formula & space group & functional & result \\
\hline
AsCd$_4$I$_2$Sb & I$\bar{4}$ & HSE & maximum zone-centre phonon frequency ω$_{max}$ of the modelled cell 231.6 cm⁻¹; enthalpy of mixing ΔH$_{mix}$ from the I$\bar{4}$2d end members Cd$_2$AsI and Cd$_2$SbI 1.605 meV atom⁻¹ \\
ordered Si$_{0.5}$Ge$_{0.5}$ & Pmna & LDA & maximum zone-centre phonon frequency ω$_{max}$ of the modelled cell 498.7 cm⁻¹ \\
MgZnO2 & I-42d & HSE & maximum zone-centre phonon frequency ω$_{max}$ of the modelled cell 551.8 cm⁻¹ \\
Co$_2$NZn$_2$ & P4/mmm & MACE-MPA-0 (machine-learned potential) & maximum zone-centre phonon frequency ω$_{max}$ of the modelled cell 523.6 cm⁻¹ \\